Computed values

* Hf3OZr (space group R-3): r2SCAN volume 18.5 Å³ per atom
* CaGeO4Zn (space group Pnma): r2SCAN+U shear modulus 45 GPa, Young's modulus 119 GPa
* CuHf2NaSe5 (space group Cmcm), neutral V_{Cu}: r2SCAN change of the net moment by a vacancy 0.00 μB
* CaLi4P2 (space group R-3m): r2SCAN shear modulus 41 GPa, Young's modulus 95 GPa